Calculations on Au2 Ca1 Sr1 (space group Fm-3m) with LDA yield a density of states N(E) averaged over approximately EF ± 0.2 eV of 0.639 states/eV per atom and a Fermi velocity averaged over the Fermi surface of 6.750 10⁵ m/s. With BEEF-vdW, we obtain for B1 Se1 Ta1 (space group R-3m) a density of states N(E) averaged over approximately EF ± 0.2 eV of 0.203 states/eV per atom. Calculations on Ca1 Y3 (space group Pmm2) with SCAN yield a density of states N(E) averaged over approximately EF ± 0.2 eV of 1.957 states/eV per atom, a Fermi velocity averaged over the Fermi surface of 2.083 10⁵ m/s and a ΔE relative to P-6m2 of 50.42 meV atom⁻¹. With HSE06, we obtain for PrIrPt (space group Imma) (-1% uniaxial strain along [100]) a density of states N(E) averaged over approximately EF ± 0.2 eV of 0.542 states/eV per atom, a spin polarization ratio near the Fermi energy of 2.20 % and a maximum site-projected spin moment of 2.032 μ_B. With r²SCAN, we obtain for C1 Ga2 Ti6 (space group P4/mmm) (+1% uniaxial deformation along [001]) a density of states N(E) averaged over approximately EF ± 0.2 eV of 0.948 states/eV per atom, an E(ε) − E(0) of 0.726 meV atom⁻¹ and a uniaxial stress σ (positive in tension) of 1.504 GPa. With LDA, we obtain for Ga1 Hf1 Ti1 Zn1 (space group I-4m2) a density of states N(E) averaged over approximately EF ± 0.2 eV of 0.762 states/eV per atom and a Fermi velocity averaged over the Fermi surface of 3.533 10⁵ m/s. With r²SCAN+D3(BJ)+SOC, we obtain for Ba1 Rh2 Sb2 (space group I4/mmm) a density of states N(E) averaged over approximately EF ± 0.2 eV of 0.760 states/eV per atom. Calculations on Al1 Co1 Hf1 Ir1 (space group F-43m) with r²SCAN-L yield a density of states N(E) averaged over approximately EF ± 0.2 eV of 0.271 states/eV per atom, a Fermi velocity averaged over the Fermi surface of 4.851 10⁵ m/s, a spin polarization ratio near the Fermi energy of 99.84 % and a maximum site-projected spin moment of 1.115 μ_B. With LDA+SOC, we obtain for Mg1 Pt2 Sc1 Sr1 (space group I-4m2) a density of states N(E) averaged over approximately EF ± 0.2 eV of 0.464 states/eV per atom. Calculations on Au2 Ga2 La1 Zn1 (space group P-3m1) with OFR2 yield a density of states N(E) averaged over approximately EF ± 0.2 eV of 0.456 states/eV per atom. Calculations on In2 Mg1 (space group R32) with LDA (remark: doubtful) yield a density of states N(E) averaged over approximately EF ± 0.2 eV of 0.375 states/eV per atom. Calculations on Ga1 Y2 Zn1 (space group Amm2) with rev-vdW-DF2 yield a density of states N(E) averaged over approximately EF ± 0.2 eV of 1.069 states/eV per atom and a Fermi velocity averaged over the Fermi surface of 2.534 10⁵ m/s.